Simulation summary

Compound	Space group	Case	Theory	Remark	Result
Hf4S4SeTe3	-	nanosheet	DFT (LDA)	-	mean distance to the closest neighbouring atom 2.596 Å; vertical distance between the top and bottom atoms 3.223 Å; cell length a 7.350 Å; average first-shell bond length around the Hf site 2.620 Å
As2Sb2Se3Te3	Pm, no. 6	uniaxial strain ε = +1.2% along [100]	PBE+D3(BJ)	doubtful: the gap is so narrow that the bands may be crossed or inverted	calculated energy band gap 0.13 eV